RbAcNb$_{2}$O$_{7}$ (P4/mmm, #123)
functional: r2SCAN meta-GGA
number of electrons in occupied 4p states per Rb atom: 6.0
barycentre of the filled part of the Rb 4p band referenced to the valence band edge E$_{v}$: -9.33 eV
number of electrons in occupied 6d states per Ac atom: 1.0
barycentre of the filled part of the Ac 6d band referenced to the valence band edge E$_{v}$: -2.68 eV
number of electrons in occupied 5f states per Ac atom: 0.4
barycentre of the filled part of the Ac 5f band referenced to the valence band edge E$_{v}$: -2.18 eV

Y2Ni5Si4 (Fmmm)
functional: r2SCAN meta-GGA
perceptual lightness L*: 68
CIE a*: 3
color parameter b*: -2
CIELAB chroma C*: 4

CaNi5Al7 (Imm2)
functional: r2SCAN meta-GGA
small-sphere absorption in water over the 400–700 nm range: 17 μm²/μm³
small-sphere absorption in water over the 700–1350 nm range: 4.9 μm²/μm³

In$_{4}$Bi (Cmce, #64)
functional: r²SCAN+rVV10
DOS(E$_{F}$) (with SOC): 0.46 per eV per atom